Computed values

When Ti2GeC MAX phase [P63/mmc] is calculated with DFT (r2SCAN), the average Bader volume of Ti is 9.3 Å³, the average Bader volume of Ge is 21.6 Å³ and the average Bader volume of C is 13.1 Å³. When TaMo3 [P4/nmm] is calculated with DFT (r2SCAN), the average Bader volume of Ta is 15.3 Å³ and the average Bader volume of Mo is 16.4 Å³. When NiCu7 [No. 225] is calculated with DFT (r2SCAN), the average Bader volume of Ni is 11.6 Å³ and the average Bader volume of Cu is 11.2 Å³. When Ti3PSe3 [No. 214] is calculated with DFT (r2SCAN), the average Bader volume of Ti is 9.9 Å³, the average Bader volume of P is 21.6 Å³ and the average Bader volume of Se is 26.9 Å³. We ran r2SCAN+rVV10 on C44H28LiN4 [No. 2] and found that its average Bader volume of Li is 3.4 Å³, its average Bader volume of C is 10.8 Å³, its average Bader volume of N is 15.2 Å³ and its average Bader volume of H is 6.5 Å³. We ran DFT (r2SCAN) on HfZr3Bi2As2 [No. 156] and found that its average Bader volume of Hf is 15.4 Å³, its average Bader volume of Zr is 15.7 Å³, its average Bader volume of Bi is 34.0 Å³ and its average Bader volume of As is 26.5 Å³. When SrLaMnTiO6 [No. 13] is calculated with r2SCAN+U, the average Bader volume of Sr is 15.5 Å³, the average Bader volume of La is 17.5 Å³, the average Bader volume of Mn is 7.4 Å³, the average Bader volume of Ti is 6.7 Å³ and the average Bader volume of O is 12.2 Å³. We ran DFT (r2SCAN) on Ta2NbRh [No. 131] and found that its average Bader volume of Ta is 16.0 Å³, its average Bader volume of Nb is 15.1 Å³ and its average Bader volume of Rh is 20.9 Å³. We ran r2SCAN+rVV10 on NaPbBiBr6 [P-31c] and found that its average Bader volume of Na is 10.0 Å³, its average Bader volume of Pb is 25.2 Å³, its average Bader volume of Bi is 21.9 Å³ and its average Bader volume of Br is 40.6 Å³. When SrPt2Zn2 [No. 129] is calculated with DFT (r2SCAN), the average Bader volume of Sr is 17.8 Å³, the average Bader volume of Pt is 25.5 Å³ and the average Bader volume of Zn is 14.0 Å³. When NaAgSrI4 [No. 74] is calculated with r2SCAN+rVV10, the average Bader volume of Na is 10.0 Å³, the average Bader volume of Ag is 26.0 Å³, the average Bader volume of Sr is 20.3 Å³ and the average Bader volume of I is 53.3 Å³. When CaMg2Rh [No. 63] is calculated with DFT (r2SCAN), the average Bader volume of Ca is 15.7 Å³, the average Bader volume of Mg is 12.4 Å³ and the average Bader volume of Rh is 48.2 Å³. When La5Sc4Ge4 [I4/m] is calculated with DFT (r2SCAN), the average Bader volume of La is 27.9 Å³, the average Bader volume of Sc is 16.7 Å³ and the average Bader volume of Ge is 35.3 Å³. We ran DFT (r2SCAN) on TiVAl [No. 194] and found that its average Bader volume of Ti is 12.3 Å³, its average Bader volume of V is 16.6 Å³ and its average Bader volume of Al is 17.8 Å³. We ran r2SCAN+U on monoclinic CsCoPO4 and found that its average Bader volume of Cs is 35.6 Å³, its average Bader volume of Co is 11.7 Å³, its average Bader volume of P is 2.8 Å³ and its average Bader volume of O is 16.6 Å³. We ran DFT (r2SCAN) on V2CrNi9 [No. 123] and found that its average Bader volume of V is 9.0 Å³, its average Bader volume of Cr is 10.0 Å³ and its average Bader volume of Ni is 11.5 Å³. We ran DFT (r2SCAN) on Pd5Sb [No. 12] and found that its average Bader volume of Pd is 15.8 Å³ and its average Bader volume of Sb is 16.2 Å³. We ran r2SCAN+rVV10 on C10H8F2O2 [No. 2] and found that its average Bader volume of C is 8.0 Å³, its average Bader volume of H is 5.9 Å³, its average Bader volume of O is 15.7 Å³ and its average Bader volume of F is 15.6 Å³. When Li2HfZrO2N2 [No. 123] is calculated with DFT (r2SCAN), the average Bader volume of Li is 2.9 Å³, the average Bader volume of Hf is 10.4 Å³, the average Bader volume of Zr is 10.3 Å³, the average Bader volume of O is 14.2 Å³ and the average Bader volume of N is 14.2 Å³. When LiZnI3 [No. 2] is calculated with r2SCAN+rVV10, the average Bader volume of Li is 4.1 Å³, the average Bader volume of Zn is 15.5 Å³ and the average Bader volume of I is 52.3 Å³. When Ba2AgZn [No. 160] is calculated with r2SCAN+rVV10, the average Bader volume of Ba is 48.6 Å³, the average Bader volume of Ag is 32.7 Å³ and the average Bader volume of Zn is 28.8 Å³. We ran r2SCAN+rVV10 on calcium methanoate [No. 96] and found that its average Bader volume of Ca is 11.9 Å³, its average Bader volume of H is 5.7 Å³, its average Bader volume of C is 6.1 Å³ and its average Bader volume of O is 16.9 Å³. We ran DFT (r2SCAN) on LiMgPaS4 [No. 74] and found that its average Bader volume of Li is 4.0 Å³, its average Bader volume of Mg is 5.8 Å³, its average Bader volume of Pa is 18.6 Å³ and its average Bader volume of S is 32.8 Å³. When CaAu11Sn [C2/m] is calculated with DFT (r2SCAN), the average Bader volume of Ca is 14.5 Å³, the average Bader volume of Au is 20.3 Å³ and the average Bader volume of Sn is 16.6 Å³. We ran DFT (r2SCAN) on Ba2Au2Zn3 [No. 12] and found that its average Bader volume of Ba is 28.9 Å³, its average Bader volume of Au is 28.1 Å³ and its average Bader volume of Zn is 20.2 Å³. We ran DFT (r2SCAN) on Sc3CoRh2 [No. 123] and found that its average Bader volume of Sc is 10.3 Å³, its average Bader volume of Co is 20.2 Å³ and its average Bader volume of Rh is 23.1 Å³. We ran DFT (r2SCAN) on Ba3Sc2NbO9 [No. 164] and found that its average Bader volume of Ba is 22.0 Å³, its average Bader volume of Sc is 8.2 Å³, its average Bader volume of Nb is 8.8 Å³ and its average Bader volume of O is 13.5 Å³. When Na3Mg2TaO6 [No. 12] is calculated with DFT (r2SCAN), the average Bader volume of Na is 7.7 Å³, the average Bader volume of Mg is 4.6 Å³, the average Bader volume of Ta is 8.9 Å³ and the average Bader volume of O is 15.0 Å³. We ran DFT (r2SCAN) on CaLaAu [No. 189] and found that its average Bader volume of Ca is 15.7 Å³, its average Bader volume of La is 28.9 Å³ and its average Bader volume of Au is 43.7 Å³. When Nb10Ge6P [No. 162] is calculated with DFT (r2SCAN), the average Bader volume of Nb is 15.1 Å³, the average Bader volume of Ge is 18.6 Å³ and the average Bader volume of P is 17.4 Å³. When Pb2MgNpO8 [Cmmm] is calculated with DFT (r2SCAN), the average Bader volume of Pb is 13.9 Å³, the average Bader volume of Mg is 5.0 Å³, the average Bader volume of Np is 14.1 Å³ and the average Bader volume of O is 14.5 Å³. When Co4Rh3 [No. 139] is calculated with DFT (r2SCAN), the average Bader volume of Co is 10.8 Å³ and the average Bader volume of Rh is 14.4 Å³.